{"compound": "AgCu2PS4", "space_group": "Pmn21", "system": "Sb_P, 1 in 4", "method": "r2SCAN+D3(BJ)", "energy of substitution [eV]": 0.92}
{"compound": "L12 Fe3Ga", "system": "Nb_Ga, 1 in 8", "method": "MS-PBEl", "remark": "doubtful: it includes the strain energy of another functional's geometry", "energy of substitution [eV]": 1.71}
{"compound": "Hf2ZrSeTe5", "space_group": "P3m1", "system": "Bi_Hf (next to 6 Te), 1 in 8", "method": "SOGGA", "remark": "doubtful: it includes the strain energy of another functional's geometry", "energy of substitution [eV]": 2.84}
{"compound": "YbMnSb2", "space_group": "P4/nmm", "system": "Cd substituting for Sb (8-fold site), 1 in 16", "method": "DFT-PBEsol", "remark": "doubtful", "energy of substitution [eV]": 0.06}
{"compound": "rhombohedral BiFeO3", "space_group": "R3c", "system": "Ta substituting for Fe, 1 in 6", "method": "hybrid DFT (HSE06)", "remark": "doubtful: it includes the strain energy of another functional's geometry", "energy of substitution [eV]": -2.91}
{"compound": "CaTl2O4", "space_group": "Cmcm", "system": "Ge_Tl, 1 in 12", "method": "SevenNet-l3i5 (machine-learned potential)", "energy of substitution [eV]": -2.52}
{"compound": "3R-LaCuO2", "system": "Cr_Cu, 1 in 8", "method": "hybrid DFT (HSE06)", "energy of substitution [eV]": -0.16}
{"compound": "zinc-blende ZnO", "system": "Fe_Zn, 1 in 16", "method": "WC", "remark": "doubtful: it includes the strain energy of another functional's geometry", "energy of substitution [eV]": 1.28}
{"compound": "NbCoCuIn", "space_group": "F-43m", "system": "Ga_Co, 1 in 8", "method": "hybrid DFT (HSE06)", "remark": "doubtful: it includes the strain energy of another functional's geometry", "energy of substitution [eV]": 0.83}
{"compound": "Ru2FeAl", "space_group": "R-3m", "system": "Au substituting for Ru, 1 in 16", "method": "DFT-PBEsol", "energy of substitution [eV]": 0.58}
{"compound": "In7AlP4As4", "space_group": "Cm", "system": "Sb_P (site 2 of 4), 1 in 12", "method": "vdW-DF3-opt1", "remark": "doubtful: it includes the strain energy of another functional's geometry", "energy of substitution [eV]": 0.48}
{"compound": "SrYBS4", "space_group": "P21/m", "system": "Be substituting for B, 1 in 4", "method": "PET-OMAD-S (machine-learned potential)", "energy of substitution [eV]": -0.65}
{"compound": "In2GaAl4P7", "space_group": "Imm2", "system": "Tl_In, 1 in 4", "method": "r2SCAN+rVV10", "energy of substitution [eV]": 1.09}
{"compound": "W3MoS7Te", "space_group": "P3m1", "system": "Bi_Te, 1 in 4", "method": "mBEEF", "remark": "doubtful: it includes the strain energy of another functional's geometry", "energy of substitution [eV]": 1.43}
{"compound": "Ti3Sb", "space_group": "I4/mmm", "system": "Pb_Sb, 1 in 9", "method": "PET-OMat-S (machine-learned potential)", "energy of substitution [eV]": 1.12}
{"compound": "Sr2Pd3ZnSi4", "space_group": "C222", "system": "Pb substituting for Si (site 3 of 3), 1 in 12", "method": "DFT-PBEsol", "energy of substitution [eV]": 0.48}
{"compound": "La4GeAs2", "space_group": "I-42d", "system": "Al substituting for As, 1 in 8", "method": "DFT (LDA)", "remark": "doubtful: it includes the strain energy of another functional's geometry", "energy of substitution [eV]": 2.85}
{"compound": "Ag2HgGeS3Te", "space_group": "Cm", "system": "P_Te, 1 in 4", "method": "DFT-PBEsol", "remark": "doubtful: it includes the strain energy of another functional's geometry", "energy of substitution [eV]": 0.56}
{"compound": "MoCoGa", "space_group": "F-43m", "system": "W_Mo, 1 in 8", "method": "optB88-vdW", "remark": "doubtful: it includes the strain energy of another functional's geometry", "energy of substitution [eV]": 0.20}
{"compound": "La2Zr2GeO9", "space_group": "C2/m", "system": "S_O (site 7 of 7), 1 in 18", "method": "AM05", "remark": "doubtful: it includes the strain energy of another functional's geometry", "energy of substitution [eV]": 3.17}
{"compound": "SrMg2Sn4", "space_group": "P-1", "system": "Ge substituting for Sn (site 4 of 4), 1 in 16", "method": "hybrid DFT (HSE06)", "energy of substitution [eV]": 0.12}
{"compound": "WTiMo2S8", "space_group": "P3m1", "system": "Cr_Mo (site 1 of 2), 1 in 6", "method": "r2SCAN-L", "remark": "doubtful: it includes the strain energy of another functional's geometry", "energy of substitution [eV]": 1.06}
{"compound": "thortveitite (Sc₂Si₂O₇)", "system": "Na-on-Sc substitution, 1 in 6", "method": "hybrid DFT (HSE06)", "remark": "doubtful: it includes the strain energy of another functional's geometry", "energy of substitution [eV]": 10.54}
{"compound": "Ba2ZnSn", "space_group": "P21/m", "system": "Al_Sn, 1 in 8", "method": "hybrid DFT (HSE06)", "remark": "doubtful: it includes the strain energy of another functional's geometry", "energy of substitution [eV]": 1.56}
{"compound": "Sc4Pt3Ag", "space_group": "R-3m", "system": "W_Sc (8-fold site), 1 in 16", "method": "PET-OMat-S (machine-learned potential)", "energy of substitution [eV]": 3.13}
{"compound": "HfZr3C4", "space_group": "R-3m", "system": "P substituting for C (next to 6 Zr), 1 in 16", "method": "mBEEF", "energy of substitution [eV]": 0.23}
{"compound": "MgPt5Ga", "space_group": "P4/mmm", "system": "In_Ga, 1 in 4", "method": "r2SCAN+SOC", "energy of substitution [eV]": 0.89}
{"compound": "kotulskite (palladium monotelluride)", "system": "P_Pd, 1 in 16", "method": "DFT (r2SCAN)", "energy of substitution [eV]": 1.89}
{"compound": "MgAg2GeO4", "space_group": "I-4", "system": "Ga substituting for Mg, 1 in 4", "method": "SG4", "energy of substitution [eV]": 1.65}
{"compound": "La3ZnO6", "space_group": "Cmc21", "system": "Ga substituting for Zn, 1 in 4", "method": "mBEEF", "remark": "doubtful: it includes the strain energy of another functional's geometry", "energy of substitution [eV]": -3.34}
{"compound": "Y2PtZn5", "space_group": "P21/m", "system": "Au_Zn (9-fold site), 1 in 20", "method": "DFT-PBEsol", "energy of substitution [eV]": -0.38}
{"compound": "Mn5Si3-type Zr5Si3", "system": "Fe_Zr (8-fold site), 1 in 20", "method": "r2SCAN+rVV10", "energy of substitution [eV]": 1.59}